{"formula": "β-trisilicon tetranitride", "case": "B–C defect pair (B_Si–C_Si), charge +1, Cs symmetry, local vibrational mode: the 2nd highest of 4 found about its light atoms", "xc": "HSE06 at r2SCAN's lattice", "remark": "further local modes may be missing", "vibrational frequency in the harmonic approximation [1/cm]": 1246}
{"formula": "gas-phase reaction CH3CH2OH + Si(OCH3)(OSiH3)3 → CH3OH + Si(OSiH3)3(OCH2CH3)", "case": "second reactant: a molecular model of a methoxy group; surface modeled: silica", "xc": "r2SCAN-D4//ωB97X-D3(BJ)", "remark": "not checked against measurements", "enthalpy of reaction at 298 K [kJ mol⁻¹]": -1.3}
{"formula": "wurtzite AlN with In on 16.7% of the cation sites", "case": "(0001) film at 0% biaxial strain, one quasi-random Al40In8N48 cell", "xc": "r2SCAN", "remark": "not checked against measurements", "static dielectric tensor component ε_11 = ε_22 at constant strain (3 ∥ c)": 8.43, "ε_∥(0) for E ∥ c at fixed strain": 9.82}
{"formula": "reaction TaCl5(g) + 11 SiH2Cl2(g) → TaSi2(s) + 9 SiHCl3(g) + 13/2 H2(g)", "xc": "ωB97M(2) with measured sublimation enthalpies and rev-vdW-DF2's formation energy of the solid", "remark": "the same calculation in ωB97M-V missed its lab check", "reaction enthalpy at 298 K [eV]": -2.40}
{"formula": "Cu6 supported on H-capped Si(111), with a single H atom per top-layer Si atom", "xc": "r2SCAN+rVV10", "remark": "this method missed its lab check; reactions weren't searched for, so a lower one may exist", "relative energy of the surface-bond-cleaving geometry versus the lowest-lying intact geometry [eV]": -2.31}
{"formula": "bare W(110)", "case": "HfCl4 adsorbed on a full inhibitor layer of acetic acid (bound by AcOH → C2H3O2* + ½ H2; 7.4 per nm²), 1.48 nm² cell", "xc": "transition-state theory on rev-vdW-DF2//r2SCAN+rVV10", "remark": "not checked against measurements; with estimated vibrations", "k_B T² d ln k_des/dT for molecular desorption at 250 °C [eV]": 0.74, "log10 of the molecular desorption rate constant in s⁻¹ at 150 °C": 9.5, "log10 of the molecular desorption rate constant in s⁻¹ at 250 °C": 11.2, "log10 of the molecular desorption rate constant in s⁻¹ at 350 °C": 12.3}
{"formula": "molybdenum(III) fluoride", "sg": "R-3c", "xc": "RPBE//rev-vdW-DF2", "remark": "not checked against measurements; has imaginary modes; open d shells are described poorly without a U", "harmonic formation enthalpy at 298 K relative to solid Mo and gaseous F2 at 1 bar [eV atom⁻¹]": -2.135}
{"formula": "In2O3 (Ia-3) with Ge on 6.25% of the In sites (1.9×10²¹ cm⁻³)", "case": "periodic array of neutral dopants, site beside 6 O, at the undoped r2SCAN lattice, site symmetry -3, no spin-orbit coupling", "xc": "TASK on r2SCAN geometries", "remark": "not checked against measurements; another form is close in energy, and other methods may prefer it", "ratio of free-electron concentration to dopant concentration": 1}
{"formula": "surface reaction CCHC(C)CHC_ads → CCHCCHC_ads + C_ads over Ru(10-11)", "xc": "rev-vdW-DF2", "remark": "not checked against measurements", "reaction energy for separately adsorbed reactants and products [eV]": -0.12}
{"formula": "iPrOH adsorbed on bare TiN(100)", "case": "coverage 0.86 per nm², intact", "xc": "rev-vdW-DF2", "remark": "the same calculation in r2SCAN+rVV10 missed its lab check", "adsorption energy E_ads (negative = exothermic) [eV]": -0.82}
{"formula": "B-diniobium pentoxide", "case": "Mo at an interstitial site", "xc": "r2SCAN", "remark": "the spin is unsure; a lower state may be missing", "number of unpaired electrons in the +6 charge state": 0.0, "number of unpaired electrons in the +1 charge state": 1, "number of unpaired electrons in the 0 charge state": 0.0, "Mo site-projected magnetic moment inside the PAW augmentation sphere, defect charge +1 [Bohr magnetons]": 0.77}
{"formula": "HfRuGe", "sg": "P-62m", "case": "r2SCAN structure", "xc": "LAK", "a-axis ρ₀λ figure of merit in the constant-mean-free-path approximation [×10⁻¹⁶ Ω m²]": 57.2, "product of bulk resistivity and electron mean free path for current along c, with constant mean free path [×10⁻¹⁶ Ω m²]": 7.09, "ρ·λ (constant-MFP model, with ρ taken as 3/Tr σ) [×10⁻¹⁶ Ω m²]": 17.0}
{"formula": "gas-phase dissociation Rh(Me-amd)2 → Rh(Me-amd) + Me-amd", "case": "Me-amd: N,N'-dimethylacetamidinato", "xc": "PBE0-D3(BJ)//ωB97X-D3(BJ)", "remark": "not checked against measurements; a ground state's spin is unsure", "dissociation energy at 0 K [eV]": 3.98}
{"formula": "a-InGaZnO (In:Ga:Zn = 1:1:2)", "case": "In atom (bonded to 5 O at 2.03 to 2.30 Å), melt-quench model no. 2, without defects", "xc": "HSE06 on r2SCAN geometries", "remark": "such values missed their lab check, which had only other elements; a learned potential made the glass", "¹¹⁵In NQCC (C_Q) [MHz]": -235}
{"formula": "AlTi2C", "sg": "P6_3/mmc", "case": "Co diffusing by the vacancy mechanism, on the Al sublattice, in a pair with one Al vacancy", "xc": "r2SCAN", "cobalt Bader net charge in the minimum-energy state [e]": -1.64, "μ(Co) in the lowest-energy state [Bohr magnetons]": 1.52, "relaxation volume in the lowest-energy state [Å³]": -3.1, "shortest Co–Al interatomic distance in the most stable configuration [Å]": 2.50, "shortest Co–Ti interatomic distance in the most stable configuration [Å]": 2.71}
{"formula": "singly charged C6H5O2 anion in the aqueous phase", "case": "singlet, protonated at phenolic O; ligand, in any protonation state: catecholate", "xc": "ωB97M-V/SMD//B3LYP-D4 with 12 explicit outer waters", "average summed intrinsic atomic orbital charge of the outer-sphere waters [e]": -0.35}